Computed values

Fe6Ga (R-3m), (10-11) surface, 10.2 Å film | DFT (r2SCAN) | workfunction: 3.85 eV
ThPd2Ge2, (100) film, about 8 Å thick, with Ga for the outermost Ge | DFT (r2SCAN) | workfunction: 4.12 eV
tetragonal CoCrV4(110) surface (P4/mmm), 8.2 Å film | hybrid DFT (HSE06) | workfunction: 4.61 eV
Nb6Mo5Ru (Immm), (001) surface, 20.3 Å film | DFT-PBEsol | workfunction: 4.57 eV
monoclinic PtTaSe3Te (Cm), freestanding sheet, 3 layers | r2SCAN+D3(BJ) (remark: doubtful) | workfunction: 4.37 eV
cubic CoRhMnTi(110) surface (F-43m), 6.3 Å film | AM05 | workfunction: 4.27 eV
TiS (P63/mmc), (11-20) surface, 11.2 Å film | AM05 | workfunction: 3.65 eV
tetragonal CoFeSrSi2(100) surface (I-4m2), 5.9 Å film | DFT-PBEsol | workfunction: 3.76 eV
ordered Sn0.5Ge0.5Se2, antimony-for-tin substitution (Sb_Sn) in a sheet, 25% Sb | DFT-PBEsol | workfunction: 5.43 eV
tetragonal Sn4NiPd(101) surface (P4/mmm), 14.6 Å film | HISS | workfunction: 4.38 eV
Zr2Ta2Rh (I4/mmm), (101) surface, 9.7 Å film | hybrid DFT (HSE06) | workfunction: 3.05 eV
MoAl, (100) film, about 8 Å thick | DFT (LDA) | workfunction: 4.36 eV
hexagonal NiCo(11-20) surface (P-6m2), 3.7 Å film | DFT-PBEsol | workfunction: 4.66 eV
NbTi2Te6 (C2/m), sheet, 1 layer | rev-vdW-DF2 | workfunction: 4.87 eV
tetragonal Al3Sc2La(110) surface (P4/mmm), 4.9 Å film | mBEEF | workfunction: 3.14 eV
FeNi4Al (C2/m), (100) surface, 7.6 Å film | DFT-PBEsol | workfunction: 4.62 eV
CuInGa3 (P21/m), (010) surface, 5.8 Å film | BEEF-vdW | workfunction: 4.53 eV
tetragonal Al2Cr(001) surface (I4_1/amd), 11.5 Å film | DFT (LDA) | workfunction: 4.52 eV
orthorhombic Mo2TaTi(001) surface (Cmcm), 4.5 Å film | HSE12 | workfunction: 4.69 eV
orthorhombic Au4Pd3Y(010) surface (Immm), 10.3 Å film | DFT-PBEsol | workfunction: 4.51 eV
Sc4ZrNi5 (P4/mmm), (110) surface, 8.8 Å film | optPBE-vdW | workfunction: 3.65 eV
monoclinic Al2In4Sr3(010) surface (C2/m), 9.7 Å film | DFT (r2SCAN) | workfunction: 3.64 eV
W5As4, (110)-oriented film, about 14 Å thick, with Bi for the outermost As | mBEEF | workfunction: 4.10 eV
CrN2 (P-6m2), (11-20) surface, 6.7 Å film | r2SCAN+rVV10 (remark: doubtful) | workfunction: 3.38 eV